Computed values

r2SCAN-D4/SMD//B3LYP-D4 predicts that the aqueous reaction HF + Si(NH2)3(N(SiH3)2) → SiF(NH2)3 + SiH3(NHSiH3) (undissociated molecules at 1 mol/L in pure water, no explicit solvent) (remark: checked against only a few measurements; the continuum hydrates HF too weakly) has a G(products) − G(reactants) at 25 °C of -90.2 kJ/mol.

r²SCAN gives Al/Nb co-doped orthorhombic Pbcn HfO2 with 6.25% Al and 6.25% Nb on the cation sites (no applied stress, one SQS realization with cell contents Hf28Al2Nb2O64) (remark: not checked against measurements) a shortest pseudocubic lattice parameter of 4.870 Å, an intermediate pseudo-cubic cell parameter of 5.178 Å and a long-axis lattice parameter of the pseudocubic cell of 5.701 Å.

PBE0-D3(BJ) predicts that the gas-phase reaction GeCl3(OEt) → GeHCl3 + MeCHO (remark: not checked against measurements) has a ΔH‡ (298 K), one step of 265.3 kJ/mol and a STS − S_reactants at 298 K and 1 bar, single step of 10 J/(mol K).

transition-state theory with Eckart tunneling on ωB97M-V//ωB97X-D3(BJ) predicts that the gas-phase reaction CH3C(O)OH + Si(OCH3)(OSiH3)3 → CH3OH + Si(OSiH3)3(OC(O)(CH3)) (second reactant: a molecular model of a methoxy group; surface modeled: silica) (remark: not checked against measurements) has a base-10 logarithm of the high-pressure-limit probability of reaction per collision at 100 °C of -11.9, a base-10 logarithm of the high-pressure-limit probability of reaction per collision at 200 °C of -11.1, a base-10 logarithm of the high-pressure-limit probability of reaction per collision at 300 °C of -10.5 and a base-10 logarithm of the high-pressure-limit probability of reaction per collision at 400 °C of -10.1.